compound	space group	case	theory	result
Ca(ClO2)2	C2/m	-	r²SCAN, of the electrons alone, at long wavelengths	birefringence 0.294; refractive index 1.657
BaMgTa2O6	Fm-3m	wavelength: 633, thickness: 200	DFT-PBEsol	contrast of the reflectance between polarisations at 633 nm 0 points